Computed values

Formula; Space group; System; Functional; Remark; Result
orthorhombic Pb4CdS5; Immm; -; HSE; -; calculated direct gap Eg,dir 1.249 eV
monoclinic Zr2Cu2Ga3; P2_1/m; neutral gallium vacancy defect (3-fold site), 28-atom simulation cell; optB88-vdW; -; electronic density of states near the Fermi level (within about 0.4 eV) 0.510 states/eV per atom
triclinic Zn6AgTi7O21; P1; pair in the close arrangement; r2SCANh; doubtful: it includes the strain energy of another functional's geometry; pairwise interaction energy ΔE_int (positive = repulsive) -0.540 eV
CaIrGaSn; Cmc21; (010) surface, 10.5 Å film; HSE; doubtful: it includes the strain energy of another functional's geometry; E_surf 0.8 J m-2